Computed values

crystal  case  functional  remark  result
gaseous SeBr2  name: selenium dibromide  r²SCAN-D4//ωB97X-D3(BJ)  not checked against measurements  vertical ionization potential 8.76 eV; adiabatic ionization energy 8.73 eV; vertical electron affinity (VEA) 1.22 eV; EA_ad 2.67 eV; vertical detachment energy (VDE) of the anion 3.40 eV
gaseous MoCp(NH2)2  name: diamido(cyclopentadienyl)molybdenum  B2GP-PLYP-D3(BJ)//ωB97X-D3(BJ)  not checked against measurements; a ground state's spin is unsure; spin-contaminated  vertical ionization potential 6.27 eV
gaseous AsFBr2  name: dibromofluoroarsine  CCSD(T)//ωB97X-D3(BJ)  -  vertical ionization potential 10.53 eV
gaseous HfHCl2  name: dichlorohydridohafnium  r²SCAN-D4//ωB97X-D3(BJ)  not checked against measurements  vertical ionization potential 8.09 eV; adiabatic ionization energy 7.58 eV; vertical electron affinity (VEA) 0.86 eV; EA_ad 1.04 eV; vertical detachment energy (VDE) of the anion 1.16 eV
gaseous La(NH2)  name: amidolanthanum  PBE0-D3(BJ)//ωB97X-D3(BJ)  not checked against measurements; not a one-electron transition, so may not be a spectrum's first strong band  vertical ionization potential 5.25 eV
gaseous CH2  name: methylene  ωB97M-V//ωB97X-D3(BJ)  not checked against measurements  vertical ionization potential 10.32 eV; vertical electron affinity (VEA) 0.17 eV
gaseous MoOCl3  name: trichlorooxomolybdenum  r²SCAN-D4//ωB97X-D3(BJ)  not checked against measurements  vertical ionization potential 8.67 eV; adiabatic ionization energy 8.43 eV; vertical electron affinity (VEA) 2.30 eV; EA_ad 2.81 eV; vertical detachment energy (VDE) of the anion 3.14 eV
gaseous Ru(C4H6)  name: (butadiene)ruthenium  CCSD(T)//ωB97X-D3(BJ)  not checked against measurements  vertical ionization potential 6.55 eV; adiabatic ionization energy 6.47 eV; vertical electron affinity (VEA) 0.41 eV; EA_ad 0.46 eV; vertical detachment energy (VDE) of the anion 0.43 eV
gaseous TaFCl  name: chlorofluorotantalum  CCSD(T)//ωB97X-D3(BJ)  not checked against measurements; a ground state's spin is unsure  vertical ionization potential 8.29 eV; adiabatic ionization energy 7.96 eV; vertical electron affinity (VEA) 1.51 eV; EA_ad 1.54 eV; vertical detachment energy (VDE) of the anion 1.59 eV
gaseous BH2(NHtBu)  name: (tert-butylamino)borane  PBE0-D3(BJ)//ωB97X-D3(BJ)  -  vertical ionization potential 9.69 eV
gaseous Si(nBu)Cl3  name: butyltrichlorosilane  ωB97M-V//ωB97X-D3(BJ)  not checked against measurements  vertical ionization potential 10.82 eV; adiabatic ionization energy 9.93 eV; vertical detachment energy (VDE) of the anion 2.44 eV
gaseous MoO2Br  name: bromodioxomolybdenum  ωB97M-V//ωB97X-D3(BJ)  not checked against measurements  vertical ionization potential 9.60 eV; adiabatic ionization energy 9.31 eV
gaseous MoF5(OH)  name: pentafluoro(hydroxo)molybdenum  r²SCAN-D4//ωB97X-D3(BJ)  not checked against measurements  vertical ionization potential 13.11 eV; adiabatic ionization energy 11.65 eV; vertical electron affinity (VEA) 2.48 eV; EA_ad 3.28 eV; vertical detachment energy (VDE) of the anion 3.64 eV
gaseous SbClBr2  name: dibromochloroantimony  PBE0-D3(BJ)//ωB97X-D3(BJ)  not checked against measurements  vertical ionization potential 9.97 eV; adiabatic ionization energy 9.81 eV; vertical electron affinity (VEA) 0.67 eV; EA_ad 2.02 eV; vertical detachment energy (VDE) of the anion 3.60 eV
gaseous WOBr4  name: tetrabromooxotungsten  B2GP-PLYP-D3(BJ)//ωB97X-D3(BJ)  not checked against measurements  vertical ionization potential 9.89 eV; IP_ad (cation rearranges during geometry optimization) 9.29 eV; vertical electron affinity (VEA) 3.42 eV; EA_ad 3.62 eV; vertical detachment energy (VDE) of the anion 3.69 eV
gaseous CF3CF2CHF2  name: 1,1,1,2,2,3,3-heptafluoropropane  PBE0-D3(BJ)//ωB97X-D3(BJ)  -  vertical ionization potential 12.61 eV; adiabatic ionization energy 11.54 eV
gaseous SiPhCl2  name: dichloro(phenyl)silicon  ωB97M-V//ωB97X-D3(BJ)  not checked against measurements  vertical ionization potential 7.83 eV; adiabatic ionization energy 6.69 eV; vertical electron affinity (VEA) 1.55 eV; EA_ad 2.46 eV; vertical detachment energy (VDE) of the anion 3.26 eV
gaseous AsBr3  name: arsenic tribromide  ωB97M-V//ωB97X-D3(BJ)  -  vertical ionization potential 10.06 eV
gaseous SeF2  name: selenium difluoride  ωB97M-V//ωB97X-D3(BJ)  not checked against measurements  vertical ionization potential 10.00 eV; adiabatic ionization energy 9.83 eV; vertical electron affinity (VEA) 0.17 eV; vertical detachment energy (VDE) of the anion 3.33 eV
gaseous AlMe2(NH3)  name: amminedimethylaluminium  r²SCAN-D4//ωB97X-D3(BJ)  not checked against measurements  vertical ionization potential 5.95 eV; adiabatic ionization energy 5.00 eV; vertical electron affinity (VEA) 0.06 eV; EA_ad 0.18 eV; vertical detachment energy (VDE) of the anion 0.35 eV
gaseous Zn(nBu)  name: butylzinc  PBE0-D3(BJ)//ωB97X-D3(BJ)  not checked against measurements  vertical ionization potential 6.93 eV; adiabatic ionization energy 6.74 eV; vertical electron affinity (VEA) 0.61 eV; EA_ad 0.72 eV; vertical detachment energy (VDE) of the anion 0.78 eV
gaseous ScCl3(PH3)  name: trichloro(phosphine)scandium  ωB97M-V//ωB97X-D3(BJ)  not checked against measurements  vertical ionization potential 11.08 eV; adiabatic ionization energy 10.02 eV; vertical electron affinity (VEA) 0.46 eV; EA_ad 1.17 eV; vertical detachment energy (VDE) of the anion 1.68 eV
gaseous SnCl4(NHMe2)  name: tetrachloro(dimethylamine)tin  ωB97M-V//ωB97X-D3(BJ)  not checked against measurements  vertical ionization potential 10.75 eV; adiabatic IE to a weakly bound cationic complex of fragments 8.63 eV; vertical electron affinity (VEA) 0.77 eV; EA_ad 2.09 eV; vertical detachment energy (VDE) of the anion 3.14 eV
gaseous TaCl3(OiPr)  name: trichloro(isopropoxo)tantalum  r²SCAN-D4//ωB97X-D3(BJ)  not checked against measurements  vertical ionization potential 6.95 eV; adiabatic ionization energy 6.14 eV; vertical electron affinity (VEA) 0.67 eV; EA_ad 1.36 eV; vertical detachment energy (VDE) of the anion 2.16 eV